First-principles data

Q: What does MACE-MPA-0 (machine-learned potential) give for BaLa$_2$Se$_3$ [P$\bar{3}$m1, trigonal] (remark: without LO-TO splitting)?
A: The highest-frequency Γ mode without LO–TO splitting is 161 1/cm.

Task: estimate the DFT-PBEsol result for MoCoAl$_5$ [P4/mmm, tetragonal] (remark: without LO-TO splitting).
Answer: highest-frequency Γ mode without LO–TO splitting 378 1/cm

Q: What does DFT-r2SCAN give for Ba$_3$SrTa$_2$O$_9$ [P$\bar{3}$m1, trigonal] ((10$\bar{1}$0) in-plane biaxial strain of +2.4%) (remark: without LO-TO splitting)?
A: The highest-frequency Γ mode without LO–TO splitting is 820 1/cm.

Q: What does r²SCAN+D3(BJ)-ATM give for Cs$_2$LiTlCl$_6$ [Fm$\bar{3}$m, cubic] (remark: without LO-TO splitting)?
A: The highest-frequency Γ mode without LO–TO splitting is 270 1/cm.

Q: What does rVV10 give for ZnN$_6$ [P2$_1$/c, monoclinic] (biaxially strained by +1.5% in the (100) plane, cell otherwise fixed) (remark: without LO-TO splitting)?
A: The highest-frequency Γ mode without LO–TO splitting is 2173 1/cm.

Task: estimate the DFT-PBEsol result for Ta$_2$WTi [F$\bar{4}$3m, cubic] (remark: without LO-TO splitting).
Answer: highest-frequency Γ mode without LO–TO splitting 231 1/cm

Q: What does DFT-PBEsol give for LaPdGeC [P4/nmm, tetragonal] (remark: without LO-TO splitting)?
A: The highest-frequency Γ mode without LO–TO splitting is 723 1/cm.

Q: What does DFT-r2SCAN give for L12 NbCo$_3$ [Pm$\bar{3}$m, cubic] (remark: without LO-TO splitting)?
A: The highest-frequency Γ mode without LO–TO splitting is 273 1/cm.